DD-PBE0 on HSE06 geometries gives the Zn(Si)–Zn(Si) pair in silicon (charge +1, spin 1/2, about C2h symmetry, nucleus: Si with 4 Si at 2.33 to 2.36 Å, 3.81 Å from the atom with the most spin, mean of 4 alike) (remark: probably depends on the cell's size; sensitive to the k-mesh; the isotropic part lacks core polarization) a ²⁹Si a_iso of 0.70 MHz and an axial spin-dipolar term b of the ²⁹Si A-tensor (A∥ = a_iso + 2b) of -1.83 MHz.